compound & symmetry & system & functional & remark & workfunction [eV] \\
\hline
ordered WSe$_{0.5}$Te$_{1.5}$ & Pm, no. 6 & free-standing 2D crystal, 3 layers & optB88-vdW & doubtful & 4.53 \\